First-principles data

Task: estimate the PBEsol on HSE06 geometries result for Cu$_{\mathrm{Hf}}$ in baddeleyite-type HfO$_{2}$ (charge -1, spin 1, about C1 symmetry, nucleus: Hf with 7 O at 2.03 to 2.26 Å, 3.79 Å from the atom with the most spin) (remark: hardly checked against measurements for such a metal; the ground state is unsure; the isotropic part lacks core polarization).
Answer: ¹⁷⁷Hf Fermi contact hyperfine interaction 14.6 MHz and axial hyperfine constant b of hafnium-177 with A∥ = a + 2b 1.43 MHz

Task: estimate the HISS result for N$_{\mathrm{Ga}}$ in wurtzite GaN [P6$_{3}$mc, hexagonal] (net spin moment: 0 μB for charge +2, 1 μB for charge +1, metastable defect configuration for charge +1) (remark: this method missed its lab check).
Answer: (2+/+) thermodynamic transition level above the valence band edge 1.32 eV and (2+/+) thermodynamic transition level below the conduction band edge 2.74 eV